DFT results

At the r2SCAN+rVV10 level, the (001) face of Fe4Pd3Pt2 [No. 12] (15.3 Å thick layer) shows an electron work function of 4.34 eV.